Computed values

- amorphous multicomponent oxide with In, Ga and Zn cations in a mole ratio of 1:2:1, In atom (bonded to 5 O; to 6 O without the defect; 2.35 Å from the defect) at an O vacancy (charge +2; the missing O was bonded to 2 In, 1 Ga and 1 Zn; nearest metals In at 2.3 Å, In at 2.5 Å, Ga at 2.5 Å, Zn at 2.5 Å and In at 3.3 Å): LAK on r2SCAN geometries (remark: such values missed their lab check, which had only other elements; a learned potential made the glass) quadrupole coupling constant C_Q of ¹¹⁵In 301 MHz
- amorphous multicomponent oxide with In, Ga and Zn cations in a mole ratio of 3:1:1, In atom (neighbours O at 2.06, 2.13, 2.13, 2.14 and 2.19 Å; nearest metal In at 3.13 Å; 2.26 Å from the defect) at an O vacancy (charge +2; the missing O was bonded to 2 In and 1 Ga; nearest metals Ga at 2.1 Å, In at 2.2 Å, In at 2.3 Å, In at 3.2 Å and Zn at 3.3 Å): r2SCAN (remark: such values missed their lab check, which had only other elements; a learned potential made the glass; includes a lasting rearrangement of the glass) quadrupole coupling constant C_Q of ¹¹⁵In 301 MHz, quadrupolar asymmetry parameter η_Q 0.54
- amorphous multicomponent oxide with In, Ga and Zn cations in a mole ratio of 3:2:1, In atom (bonded to 5 O and 1 H; to 6 O without the defect; 1.95 Å from the defect) at an O vacancy holding one H (charge -1; as H on metal; the missing O was bonded to 2 In and 1 Ga; nearest metals In at 1.9 Å, In at 2.1 Å, Ga at 2.4 Å, Ga at 3.3 Å and Ga at 3.4 Å): r2SCAN (remark: such values missed their lab check, which had only other elements; a learned potential made the glass; it may ionize in a larger cell; metals trap two of the electrons, and in HSE06 such forms are almost never as stable as charge +1) quadrupole coupling constant C_Q of ¹¹⁵In 90 MHz, quadrupolar asymmetry parameter η_Q 0.33
- amorphous multicomponent oxide with In, Ga and Zn cations in a mole ratio of 5:1:3, In atom (bonded to 5 O; to 6 O without the defect; 2.05 Å from the defect) at an O vacancy (charge 0; the missing O was bonded to 2 In and 2 Zn; nearest metals Zn at 1.5 Å, In at 1.9 Å, In at 2.0 Å, Zn at 2.9 Å and Zn at 3.5 Å): r2SCAN (remark: such values missed their lab check, which had only other elements; a learned potential made the glass; the structure isn't a minimum in HSE06) quadrupole coupling constant C_Q of ¹¹⁵In -160 MHz, quadrupolar asymmetry parameter η_Q 0.78
- amorphous In-Ga oxide (In:Ga = 1:1), In atom (bonded to 6 O; 2.97 Å from the defect) at interstitial H (charge -1; as H on metal; nearest metals Ga at 1.8 Å, In at 1.9 Å, In at 3.0 Å, In at 3.6 Å and In at 3.7 Å): HSE06 on r2SCAN geometries (remark: such values missed their lab check, which had only other elements; a learned potential made the glass; usually not the lowest form at this charge; includes a lasting rearrangement of the glass) quadrupole coupling constant C_Q of ¹¹⁵In 259 MHz
- a-InZnO (In:Zn = 1:3), In atom (bonded to 6 O; 2.60 Å from the defect) at interstitial H (charge +1; as a hydroxyl; nearest metals Zn at 2.4 Å, Zn at 2.4 Å, Zn at 2.6 Å, In at 2.6 Å and In at 2.9 Å): HSE06 on r2SCAN geometries (remark: such values missed their lab check, which had only other elements; a learned potential made the glass) quadrupole coupling constant C_Q of ¹¹⁵In -174 MHz
- amorphous multicomponent oxide with In, Ga and Zn cations in a mole ratio of 2:3:1, In atom (bonded to 4 O; 3.12 Å from the defect) at an O vacancy holding two H (charge +2; as one H on metal and a hydroxyl; the missing O was bonded to 1 In and 2 Ga; nearest metals Ga at 1.9 Å, In at 2.1 Å, Ga at 2.5 Å, In at 3.1 Å and Ga at 3.5 Å): LAK on r2SCAN geometries (remark: such values missed their lab check, which had only other elements; a learned potential made the glass) quadrupole coupling constant C_Q of ¹¹⁵In 192 MHz
- amorphous multicomponent oxide with In, Ga and Zn cations in a mole ratio of 2:1:3, In atom (neighbours O at 2.07, 2.12, 2.12 and 2.19 Å; H at 1.77 Å; nearest metal Zn at 2.86 Å; 1.77 Å from the defect) at interstitial H (charge -1; as H on metal; nearest metals In at 1.8 Å, Zn at 2.4 Å, Zn at 2.5 Å, In at 2.8 Å and Zn at 3.0 Å): HSE06 on r2SCAN geometries (remark: such values missed their lab check, which had only other elements; a learned potential made the glass; usually not the lowest form at this charge) quadrupole coupling constant C_Q of ¹¹⁵In -389 MHz, quadrupolar asymmetry parameter η_Q 0.67